Crystal; Space group; System; Theory; Calculated smallest direct gap [eV]; experiment
rhombohedral BaTiO3; R3m; +1% biaxial strain in the (0001) plane; GGA-PBE; 3.122; unstrained BaTiO3 (tetragonal, P4mm): smallest direct gap = 3.13 eV (single crystal, 298 K, from k^2 extrapolation, optical absorption edge)
monoclinic TiHfO4; P2/c; +1.6% (001) biaxial strain; HSE; 4.711; -
triclinic In8GeSiO16; P-1; at p = 4 GPa; HSE06@PBE; 2.870; -
orthorhombic PbSnSeTe; Pmn2_1; at p = 1.5 GPa; GGA-PBE; 0.548; -
cubic Cs2SeBr6; Fm-3m; (001) biaxial strain, ε_∥ = +1%, ε_⊥ = 0; GGA-PBEsol; 2.076; -
trigonal K2Sb2Al2O7; P-3m1; +3.6% shear, axes [1-100] and [0001]; GGA-PBEsol; 3.515; -
1T-SnS2; -; -; DFT-LDA; 1.342; smallest direct gap = 2.88 eV (CdI2 type, single crystal, forbidden direct transitions, optical absorption)
rhombohedral InSc3N4; R-3m; -1% (0001) biaxial strain; GGA-PBEsol; 1.499; -
monoclinic Cs2O6IBr; Cm; (001) biaxial strain, ε_∥ = -3%, ε_⊥ = 0; PBE0@PBE; 4.851; -
layered α-AlLiO2; -; +1.2% (0001) biaxial strain; HSE06@PBE; 8.103; -
orthorhombic SnGeO4; Pnc2; -1.5% (001) biaxial strain; PBE0@PBE; 4.151; -
tetragonal AlNO4; I-4; -; GW (G0W0 from PBE); 9.655; -
ScCu2InO4; C2/m; +3.6% biaxial strain in the (100) plane; PBE+U; 1.214; -
monoclinic SiGe; Pm; uniaxial [001] strain of -3%, laterally clamped; HSEsol; 0.813; -
trigonal BAl2N3; P3m1; at p = 6 GPa; GGA-PBEsol; 3.928; -
tetragonal LiOH; P4/nmm; -1% (001) biaxial strain; HSE06@PBE; 6.284; -